Simulation summary

Formula  Space group  Case  Theory  Surface energy per unit area [J/m^2]
TaW  Cmmm  (010) surface, 9.2 Å film  PBE  2.70